| compound | symmetry | case | theory | remark | semi-local DFT electron affinity (EA) [eV] | ionisation energy I at the semilocal level [eV] |
|---|---|---|---|---|---|---|
| Cu2InGaTe4 (110) surface | I-4, No. 82 | - | r2SCAN+rVV10 | - | 3.96 | 4.79 |
| BaSr(O2)2 (100) surface | C2/m, No. 12 | - | r²SCAN | - | 1.32 | 4.61 |
| NaBi5Ta4O18 (010) surface | Cm, No. 8 | - | r2SCAN+rVV10 | from the mean of two faces 2.2 eV apart | 2.77 | 6.10 |
| Hf3GeO8 (001) surface | I-42m, No. 121 | - | r²SCAN | - | 2.87 | 8.07 |
| HgCd3Se4 (110) surface | P-43m, No. 215 | - | r2SCAN+rVV10 | - | 5.23 | 5.84 |
| K2NaAlP2 (010) surface | Ibam, No. 72 | - | r2SCAN+rVV10 | - | -0.14 | 2.00 |
| murdochite-type Ni6MnO8 (100) surface | Fm-3m, No. 225 | - | r2SCAN+U+rVV10 | - | 3.59 | 5.91 |
| LuGa(BO3)2 (10-14) surface | R-3, No. 148 | - | r2SCAN+rVV10 | - | 1.88 | 7.51 |
| Ba2TiS4 (001) surface | Pnma, No. 62 | - | r2SCAN+rVV10 | - | 2.45 | 4.85 |
| In2AlSb3 (116) surface | I-4m2, No. 119 | - | r2SCAN+rVV10 | - | 4.10 | 4.79 |
| scheelite-type BaWO4 (001) surface | I41/a, No. 88 | - | r2SCAN+rVV10 | - | 2.02 | 7.33 |
| InAl2N3 (100) surface | Cmc21, No. 36 | - | r2SCAN+rVV10 | - | 3.14 | 5.89 |
| SrSiTeO6 (2-1-12) surface | P312, No. 149 | - | r2SCAN+rVV10 | - | 2.80 | 7.33 |
| RbPrCdTe3 (010) surface | Cmcm, No. 63 | - | r2SCAN+rVV10 | 4f levels left out | 1.83 | 3.56 |
| Zn3Te2Se (010) surface | Cc, No. 9 | - | r2SCAN+rVV10 | - | 3.77 | 5.49 |
| Al8GeO14 (100) surface | Pmc21, No. 26 | - | r²SCAN | a learned potential puts a cut that couldn't be used 0.81 J/m² lower | 3.65 | 6.34 |
| La3InO6 (110) surface | Cmc21, No. 36 | - | r2SCAN+rVV10 | - | 1.99 | 5.22 |
| GaBr (010) surface | Cmcm, No. 63 | - | r2SCAN+rVV10 | - | 3.50 | 5.12 |
| Ti2ON2 (011) surface | P1, No. 1 | - | r²SCAN | about 0.9 eV less on a face of like energy; a learned potential puts a cut that couldn't be used 0.44 J/m² lower | 4.74 | 6.11 |
| scheelite-type KTcO4 | I41/a | (001) surface | r2SCAN+rVV10 | about 1.1 eV less on a face of like energy | 4.28 | 7.93 |
| β-Li3VO4 (010) surface | - | - | r2SCAN+rVV10 | - | 2.29 | 6.74 |
| CdZn4Te4Se (010) surface | Imm2, No. 44 | - | r2SCAN+rVV10 | - | 3.90 | 5.45 |
| W3MoSe8 | P-6m2 | (0001) surface | r2SCAN+rVV10 | - | 4.05 | 5.07 |
| Sm3GaO6 (110) surface | Cmc21, No. 36 | - | r²SCAN | 4f levels left out | 1.06 | 5.40 |